Simulation summary

Crystal & Space group & Case & Method & Remark & Result \\
\hline
gaseous Ge(OH)4 & - & name: tetrahydroxygermane & ωB97M-V//ωB97X-D3(BJ) & not checked against measurements & vertical ionisation energy (VIE) 11.93 eV; adiabatic ionization potential 10.94 eV; AEA 0.01 eV; negative-ion vertical detachment energy 2.16 eV \\
reaction TeCl(NCO)(g) + e⁻ → TeCl(g) + NCO⁻(g) & - & - & r²SCAN-D4//ωB97X-D3(BJ) & not checked against measurements & thermochemical onset at 0 K -0.96 eV \\
GaAl7N8 & Cm & interstitial C, an ordered alloy & r²SCAN with HSE06 band edges & a lower state may be missing & max. stable charge state q 4 e; minimum stable charge state -2 e \\
the reaction Mo(N(CH3)2)4* → Mo(N(CH3)2)3* + N(CH3)2* on Mo(110) precovered with 11.4 O per nm² & - & 1.75 nm² cell & harmonic transition-state theory on RPBE//rev-vdW-DF2 & includes a transfer of charge that depends on the cell, and is probably overstated; an adsorbed state may be short-lived; it may split as it lands; the layer has a lower arrangement that the search missed; the saddle has no imaginary mode on a rigid slab; the layer rearranges into a higher form than its reference, and a lower one may exist; getting through the layer probably has a higher barrier; may be too fast, as any rise to the separated fragments isn't counted & lg(k$_{fwd}$/s⁻¹) at 200 °C -20.1; lg(k$_{fwd}$/s⁻¹) at 300 °C -15.3; lg(k$_{fwd}$/s⁻¹) at 400 °C -11.9 \\
Ru(0001)-(2×2) with 0.25 ML of O in hcp sites & - & O atom (in C7H5O2Ru; bonded to C, and to Ru of the surface; one of 2 alike) of reacted RuCpEt(CO)2 (split into C7H5O2Ru (on Ru) and C2H5 (on Ru)), adsorbate coverage of 0.99 per nm² & PBEsol ΔSCF on r²SCAN+rVV10 geometries & not checked against measurements; other products may be lower & core-level O 1s binding-energy shift (relative to O bonded to C in gaseous RuCpEt(CO)2, after adding the adsorbate-free surface's work function) -2.21 eV \\
gas-phase reaction AlH2(iBu) → AlH2 + iBu & - & - & a collision-limit estimate on r²SCAN-D4//PBE0-D3(BJ) & not checked against measurements & upper-limit estimate of log10(k$_{∞}$ / s⁻¹) at T = 200 °C -13.8; upper-limit estimate of log10(k$_{∞}$ / s⁻¹) at T = 300 °C -8.1; upper-limit estimate of log10(k$_{∞}$ / s⁻¹) at T = 400 °C -4.1 \\
gas-phase dissociative ionization e⁻ + InBr3(SMe2) → InBr2(SMe2) + Br⁺ + 2 e⁻ & - & - & ωB97M-V//ωB97X-D3(BJ) & not checked against measurements & thermochemical onset at 0 K 15.08 eV \\
monoclinic HfO$_{2}$ & P2$_{1}$/c & Nb$_\text{Hf}$ defect, charge -1, spin 1, about C1 symmetry, nucleus: O with 3 Hf at 2.12 to 2.23 Å and 1 Nb at 2.22 Å, 2.22 Å from the atom with the most spin & DD-PBE0 on HSE06 geometries & - & ¹⁷O hyperfine coupling (A$_{xx}$ + A$_{yy}$ + A$_{zz}$)/3 0.41 MHz; anisotropic part b of the ¹⁷O hyperfine interaction (A∥ = a$_{iso}$ + 2b) -2.18 MHz; oxygen-17 quadrupole coupling constant (QCC) -0.81 MHz; spin density integrated over the atom's Voronoi cell 0.059 electrons \\
MeOH adsorbed on bare bixbyite Y2O3(111) & - & molecular adsorbate, areal density 0.52 nm⁻² & r²SCAN+rVV10 & at best metastable, as a reacted form is lower in r2SCAN+rVV10 & deformation energy of the surface 0.10 eV; adsorbate deformation energy 0.10 eV; interaction term of the adsorption energy, with adsorbate and surface in their deformed geometries -1.33 eV; non-local van der Waals contribution to the adsorption energy -0.15 eV; change in zero-point vibrational energy on adsorption 0.04 eV; highest adsorbate harmonic frequency 3114 1/cm \\
amorphous phase of In-Ga-Zn-O with 3:2:1 cation stoichiometry & - & O atom (bonded to 1 In and 2 Ga; 2.62 Å from the defect) at an O vacancy holding one H (charge +1; as H on metal; the missing O was bonded to 2 In and 2 Ga; nearest metals In at 2.0 Å, Ga at 2.3 Å, In at 2.3 Å, Ga at 2.4 Å and In at 2.9 Å) & r²SCAN & not checked against measurements; a learned potential made the glass; without the cell's charged background, about 0.2 eV higher per unit of positive charge; with the core hole its sign may differ & initial-state O 1s core-level binding energy shift relative to the O average in the defect-free film 0.03 eV; initial-state contribution to the O 1s binding energy shift, referenced to the same atom with no defect present 0.17 eV \\
Ti–N bond-breaking reaction of Ti(OH)$_{3}$-NH$_{2}$ (a cluster representing an oxidized titanium nitride surface) with F⁻ in water & - & with 3 extra explicit water molecules and 1 M etchant, route where the new group first attaches to the metal & ωB97M-V/SMD//B3LYP-D4 & this method missed its lab check; the change with temperature is unreliable; the metal has fewer neighbors than in many solids, so may react far more easily than its film; the metal may hold too few waters; ωB97M-V's barriers on metals are below measured ones & Gibbs free energy of activation ΔG‡ at 80 °C for the greatest climb from the reactants or any previously reached minimum 27.4 kJ mol⁻¹; per-bond log10 TST rate (rate in s⁻¹) for 1 M etchant at T = 80 °C 8.8 \\
fcc-Rh(111)/CsCl-structured RuAl(110) heterointerface & - & bottom → top, 10:5 surface cells, ε$_{max}$ = 2.5%, close-packed rows ∥ & r²SCAN + Landauer transport & this method missed its lab check on sharp joins of pure metals; an idealized interface; it has moments that may be an artifact & ASR (area-specific resistance) 0.990 fΩ m²; mean electron reflection probability for incidence from the lower Rh 71.4 %; mean electron reflection probability for incidence from the upper RuAl 53.4 %; areal Landauer conductance 0.6309 ×10¹⁵ S/m² \\